Simulation summary

Task: estimate the HISS result for the (101) surface plane of tetragonal Ge3NbTi4 [I4/mcm, #140] (thickness t = 11.3 Å) (remark: doubtful: it includes the strain energy of another functional's geometry).
Answer: surface energy 1.95 J/m2

Task: estimate the GGA-PBEsol result for the (010) surface plane of monoclinic Cu4La3Ru2 [C2/m, #12] (thickness t = 4.2 Å).
Answer: surface energy 1.15 J/m2

Task: estimate the HSE result for the (101) surface plane of tetragonal AgBiOSe [P4/nmm, #129] (thickness t = 11.0 Å).
Answer: surface energy 0.55 J/m2

Task: estimate the vdW-DF2 result for the (11-20) surface plane of rhombohedral AsB4P2Sb [R3m, #160] (thickness t = 8.4 Å) (remark: doubtful: it includes the strain energy of another functional's geometry).
Answer: surface energy 0.97 J/m2

Task: estimate the r²SCAN result for the (11-20) surface plane of trigonal As2LaPt2Sr [P-3m1, #164] (thickness t = 8.6 Å).
Answer: surface energy 1.13 J/m2

Task: estimate the r²SCAN result for the (110) surface plane of orthorhombic Au3Mg2SnSr3 [Amm2, #38] (thickness t = 8.2 Å).
Answer: surface energy 0.80 J/m2

Task: estimate the HSEsol result for the (100) surface plane of orthorhombic Sc2Te3 [Fddd, #70] (thickness t = 4.1 Å) (remark: doubtful: it includes the strain energy of another functional's geometry).
Answer: surface energy 0.63 J/m2

Q: What does r2SCAN+rVV10 give for the (11-20) surface plane of trigonal INaNiO6 [P312, #149] (thickness t = 9.9 Å) (remark: doubtful: it includes the strain energy of another functional's geometry)?
A: The surface energy is 1.34 J/m2.

Q: What does GAM give for the (100) surface plane of orthorhombic IrPZr [Pnma, #62] (thickness t = 6.5 Å) (remark: doubtful: it includes the strain energy of another functional's geometry)?
A: The surface energy is 2.42 J/m2.

Task: estimate the N12 result for the (010) surface plane of monoclinic AlCuSTe [Cc, #9] (thickness t = 4.0 Å) (remark: doubtful: it includes the strain energy of another functional's geometry).
Answer: surface energy 0.24 J/m2

Q: What does r²SCAN give for the (010) surface plane of orthorhombic Al5CuRh6 [Cmmm, #65] (thickness t = 6.3 Å)?
A: The surface energy is 2.27 J/m2.

Task: estimate the GGA-PBEsol result for the (010) surface plane of monoclinic Al4CoCu2 [Cm, #8] (thickness t = 5.5 Å).
Answer: surface energy 1.73 J/m2

Q: What does GGA-PBEsol give for the (110) surface plane of tetragonal Al5Pt4Rh [P4/m, #83] (thickness t = 9.5 Å)?
A: The surface energy is 1.86 J/m2.

Q: What does r2SCAN+rVV10+SOC give for the (110) surface plane of orthorhombic MgTe3Zn2 [C2221, #20] (thickness t = 5.9 Å) (remark: doubtful: it includes the strain energy of another functional's geometry)?
A: The surface energy is 0.44 J/m2.

Task: estimate the DFT-LDA result for the (101) surface plane of tetragonal Al3FeRh2 [P4/mmm, #123] (thickness t = 8.3 Å) (remark: doubtful: it includes the strain energy of another functional's geometry).
Answer: surface energy 2.95 J/m2

Task: estimate the r2SCAN+rVV10 result for the (10-10) surface plane of hexagonal AsFeMn [P-62m, #189] (thickness t = 21.4 Å) (remark: doubtful: it includes the strain energy of another functional's geometry).
Answer: surface energy 1.64 J/m2

Task: estimate the r²SCAN result for the (110) surface plane of tetragonal InV2 [I4/mmm, #139] (thickness t = 8.9 Å).
Answer: surface energy 1.96 J/m2

Task: estimate the MACE-MPA-0+D3(BJ) (machine-learned potential) result for the (110) surface of Ba2HoNbO6 [Fm-3m] (8.9 Å film).
Answer: surface energy 1.60 J/m2

Task: estimate the r2SCAN+SOC result for the (101) surface of Ta4W5 [I4/mmm] (12.1 Å film) (remark: doubtful: it includes the strain energy of another functional's geometry).
Answer: surface energy 3.56 J/m2

Task: estimate the PET-OMat-S (machine-learned potential) result for the (100) surface plane of tetragonal InPSr [P4/nmm, #129] (thickness t = 6.4 Å).
Answer: surface energy 0.67 J/m2

Task: estimate the GGA-PBEsol result for the (100) surface plane of orthorhombic Rh2Ta [Cmmm, #65] (thickness t = 5.8 Å).
Answer: surface energy 2.99 J/m2

Q: What does OFR2 give for the (110) surface plane of tetragonal PbS5Sr4 [I4/m, #87] (thickness t = 13.3 Å) (remark: doubtful: it includes the strain energy of another functional's geometry)?
A: The surface energy is 0.73 J/m2.

Task: estimate the GGA-PBEsol result for the (11-20) surface plane of trigonal Au3CuIn2Sn3 [P3m1, #156] (thickness t = 6.9 Å).
Answer: surface energy 0.66 J/m2

Task: estimate the r²SCAN result for the (111) surface plane of cubic Al2CTi6 [Fm-3m, #225] (thickness t = 4.7 Å) (remark: doubtful: it includes the strain energy of another functional's geometry).
Answer: surface energy 1.89 J/m2